Within r2SCAN+rVV10, C$_{20}$H$_{24}$CuN$_2$O$_4$ (#2) is found to have a stiffness matrix element C$_{11}$ of 29.8 GPa, a stiffness matrix element C$_{12}$ of 17.4 GPa, a stiffness matrix element C$_{13}$ of 13.7 GPa, a stiffness matrix element C$_{22}$ of 31.5 GPa, a stiffness matrix element C$_{23}$ of 9.4 GPa and a stiffness matrix element C$_{33}$ of 32.3 GPa.

BaCaCdSb$_2$ (#36) was studied in r2SCAN+rVV10, where its abs(C$_Q$) for Ca equals 1.22 MHz, its highest pure quadrupole resonance frequency of calcium equals 0.261 MHz, its electric field gradient V$_{zz}$ at Cd equals 5.07 ×10²¹ V/m² and its EFG asymmetry parameter η at the Cd site equals 0.60.

Ba$_2$Cu$_3$O$_4$F$_2$ (#139) was studied in r2SCAN+U, where its local magnetic moment on O equals 0.09 Bohr magnetons.

Within r²SCAN, Ca$_2$Au$_5$Sn (#107) is found to have a width of the hyperbolic frequency range of 0.00 eV and a mean ε2 over 800–2500 nm (interband only, no Drude term) of 35.

C$_{22}$H$_{18}$CdN$_8$O$_8$ (#2) was studied in r²SCAN, where its r2SCAN band gap before spin-orbit correction equals 2.95 eV.

Fr$_2$H$_2$Po (#15) was studied in HSE06, where its calculated bandgap equals 2.65 eV.

Al$_2$TiBr$_8$ (#15) was studied in r2SCAN+U+rVV10, where its Θ$_{CW}$ equals -4.6 K.

Within r2SCAN+U+rVV10 shifted to the HSE06 gap, CsTlMnCl4 (P21/m) is found to have a refractive index n along [010] at λ = 589 nm of 1.82, a refractive index at 589 nm for light polarized at 47° to a of 1.85 and a refractive index at 589 nm at 23° to the c axis of 1.87.